{"compound": "BiFeO3 (11-20) surface", "space_group": "R3c", "system": "10.9 Å film", "method": "GGA-PBEsol", "remark": "not the ground state; doubtful: the cells may differ in a second way, such as a distortion that only some of them made, so their differences needn't come from the stated change", "net moment [μB per atom]": 0.74}
{"compound": "GaInSeTe", "space_group": "P3m1", "method": "r2SCAN+D3(BJ)", "remark": "doubtful: it includes the strain energy of another functional's geometry", "energy of formation [eV per atom]": -0.51}
{"compound": "LaZn3PbSi", "space_group": "P63/mmc", "method": "revTPSS", "remark": "doubtful: it includes the strain energy of another functional's geometry", "energy of mixing from LaZn3Si2 and LaZn3Pb2 in the P6/mmm structure [meV/atom]": 71.00}
{"compound": "GeIn2O7Si", "space_group": "Cm", "system": "neutral hydrogen interstitial, 33-atom cell, from the pure elements", "method": "SevenNet-l3i5 (machine-learned potential)", "defect formation energy [eV]": 0.04}
{"compound": "Sb4Se3Te3", "space_group": "P-1", "system": "neutral Te vacancy (6-fold site), 30-atom cell", "method": "PBE+D3(BJ)", "computed gap between filled and empty levels [eV]": 0.000}
{"compound": "3R-S2W", "system": "2D slab, 2 layers", "method": "r2SCAN+D3(BJ)", "mean electron mass [electron masses]": 0.30}
{"compound": "GeHf2O8Si", "space_group": "Immm", "method": "GGA-PBEsol", "energy of formation [eV per atom]": -2.85}
{"compound": "C2GeSi3", "space_group": "Imm2", "method": "GGA-PBEsol", "density of states within about 0.4 eV of the Fermi level [states/eV per atom]": 0.130}